{"compound": "Li₂SiN₂", "space_group": "No. 139", "method": "AM05", "minimum optical phonon frequency ω_min at the Γ point (imaginary modes negative) [cm-1]": 219.6}
{"compound": "Mg₂EuAs₂", "space_group": "No. 164", "system": "biaxial ε∥ = -1.5%, (0001) plane", "method": "DFT-PBEsol", "minimum optical phonon frequency ω_min at the Γ point (imaginary modes negative) [cm-1]": 106.5}
{"compound": "Rb₂LiIrI₆", "space_group": "No. 164", "system": "under 4 GPa pressure", "method": "optB88-vdW", "minimum optical phonon frequency ω_min at the Γ point (imaginary modes negative) [cm-1]": -30.08}
{"compound": "Hf₃Te₂Se", "space_group": "No. 155", "method": "HISS", "minimum optical phonon frequency ω_min at the Γ point (imaginary modes negative) [cm-1]": 98.80}
{"compound": "BaAuSn", "space_group": "P63/mmc", "system": "-0.75% biaxial strain in the (11-20) plane", "method": "HSEsol", "minimum optical phonon frequency ω_min at the Γ point (imaginary modes negative) [cm-1]": 37.53}
{"compound": "WMoIrCo", "space_group": "Pmmm", "system": "+1.2% biaxial strain in the (001) plane", "method": "DFT-PBEsol", "minimum optical phonon frequency ω_min at the Γ point (imaginary modes negative) [cm-1]": 122.0}
{"compound": "Pb₃Sn₂Se₅", "space_group": "No. 166", "method": "DFT-r2SCAN", "minimum optical phonon frequency ω_min at the Γ point (imaginary modes negative) [cm-1]": -35.72}
{"compound": "VNi", "space_group": "No. 11", "method": "DFT-r2SCAN", "minimum optical phonon frequency ω_min at the Γ point (imaginary modes negative) [cm-1]": 135.4}